DFT results

| Crystal | Space group | Method | Result |
|---|---|---|---|
| AgRu2(P2O7)2 | P-1 | r2SCAN | average volume of silver atoms by Bader partitioning 21.4 Å3; average volume of ruthenium atoms by Bader partitioning 11.1 Å3; average volume of phosphorus atoms by Bader partitioning 2.8 Å3; average volume of oxygen atoms by Bader partitioning 14.5 Å3 |
| Am2Se2S | Cmcm | r²SCAN+rVV10 | average volume of americium atoms by Bader partitioning 20.5 Å3; average volume of selenium atoms by Bader partitioning 30.2 Å3; average volume of sulfur atoms by Bader partitioning 26.7 Å3 |